compound; system; theory; remark; surface-normal component of the infrared intensity per cell [km/mol]
clean 2×1-reconstructed Ge(001) surface; "band of the scissor of SiH2 bonded to Ge and Si (mixed with the antisymmetric deformation of SiH3 bonded to Si; one mode per cell) at the reacting site after the step Si2H6(g) → Si2H5* + H* (at neighbouring atoms of two dimers in one row (bare Ge and bare Ge)), supercell cross-section 2.6 nm²"; r²SCAN+rVV10; "not checked against measurements; this method's intensities are noisy on Si and Ge, and weak ones by twofold or more; the product may have lower forms"; 2.2